Calculated properties

Formula; Symmetry; Theory; Shear modulus [GPa]; Young's modulus (Y) [GPa]; Poisson's ratio ν; Theoretical density [g/cm^3]; Inverse volume compressibility [GPa]; Elastic anisotropy index Aᵁ
Sc2AuZn3; Pmm2; r²SCAN; 51.9; 132; 0.27; 7.61; 91.5; 0.31